formula & space group & system & functional & third-order anharmonic force in classically sampled thermal configurations as a percent of the harmonic force & percentage contribution of four-phonon processes to the scattering of heat-carrying phonons & 100 × κ$_C$/(κ$_P$ + κ$_C$) \\
\hline
monoclinic titanium triselenide (TiSe$_3$) & P2$_1$/m & temp. 300 K & r2SCAN+rVV10 & 19 & 13 & 3 \\
orthorhombic SrPbGeO$_4$ & P2$_1$2$_1$2$_1$ & temp. 600 K & DFT (r2SCAN) & 24 & 19 & 43 \\
LiSrPO4 & P61 & at 600 K & DFT (r2SCAN) & 21 & 20 & 51 \\
orthorhombic CsGdCdSe$_3$ & Cmcm & temp. 300 K & r2SCAN+rVV10 & 21 & 16 & 6 \\